{"compound": "TaMo3W4B4", "space_group": "Amm2, no. 38", "method": "HSE", "remark": "doubtful: it includes the strain energy of another functional's geometry", "mixing enthalpy with respect to P4/mbm TaWB and P4/mbm MoWB [meV per atom]": -2.450}